| Compound | Symmetry | System | experiment | Functional | Remark | Result |
|---|---|---|---|---|---|---|
| Ba₂SCl₂ | P3̄m1 | - | - | optB88-vdW | - | lowest optical phonon at the zone centre (negative if imaginary) 64.48 cm⁻¹ |
| ZnCd₂MgSe₄ | P4̄2m | - | - | PET-OMat-S (machine-learned potential) | without LO-TO splitting | top optical phonon 271 cm-1 |
| Sc₂GeSe | R3̄m | under +1.12% shear between [0001] and [11̄00] | - | DFT (r2SCAN) | - | density of states within about 0.2 eV of the Fermi level 0.160 states/eV per atom; mean Fermi velocity 5.566 10⁵ m/s; energy relative to the unstrained cell 0.511 meV/atom; shear stress 0.709 GPa |
| InGa3N3As | Cm | +1% biaxial strain in the (010) plane | - | DFT (r2SCAN) | - | lowest optical phonon at the zone centre (negative if imaginary) 76.23 cm⁻¹ |
| Cd₄STe₃ | R3m | - | - | HSEsol | - | volume 31.5 Å³/atom |
| wurtzite GeC | - | - | - | PBEsol+SOC | doubtful: it includes the strain energy of another functional's geometry | energy relative to the R3m structure 2.66 meV/atom |
| MgO | F-43m | - | MgO (periclase, cubic, Fm-3m): density = 3.6 g/cm³ | DFT (r2SCAN) | - | density 2.827 g/cm³; mean distance to the nearest neighbour 1.974 Å; lattice constant a 4.558 Å; shortest distance from Mg to another atom 1.974 Å |
| GeO₂ | Ima2 | uniaxially strained by +1% along [100] | unstrained GeO2 (rutile, P42/mnm): band gap = 4.68 eV | hybrid DFT (HSE06) | - | calculated smallest direct gap 5.809 eV |
| Hg₃MgS₄ | P3m1 | under +2.25% shear between [11̄00] and [0001] | - | DFT (r2SCAN) | - | lowest optical phonon at the zone centre (negative if imaginary) 20.35 cm⁻¹ |
| TaWPt6 | P-6m2 | - | - | mBEEF | - | density of states within about 0.2 eV of the Fermi level 0.387 states/eV per atom |
| Mg₄SSe₂Te | R3m | - | - | DFT (r2SCAN) | - | energy of formation -1.38 eV/atom |
| NbZrN₂ | Pmma | - | - | SevenNet-0 (machine-learned potential) | - | shear modulus (Hill average) 109.7 GPa; Young's modulus (Hill average) 293.0 GPa; Poisson's ratio (Hill average) 0.335; longitudinal speed of sound in a polycrystal 7.642 km/s; transverse speed of sound in a polycrystal 3.807 km/s; elastic Debye temperature 561.3 K |
| Al₂Mn₅ | R3̄m | - | - | hybrid DFT (HSE06) | - | net moment 2.89 μB/atom |
| Ca2In3GaTe8 | Pm | - | - | HLE17 | - | hole mass (harmonic mean over directions) 0.620 m_e |
| γ-Ge3N4 | Fd-3m | +2% uniaxial strain along [001], other dimensions held | - | hybrid DFT (HSE06) | - | lowest optical phonon at the zone centre (negative if imaginary) 148.8 cm⁻¹ |
| GaCsH₄ | F4̄3m | - | - | hybrid DFT (HSE06) | - | calculated band gap 5.84 eV |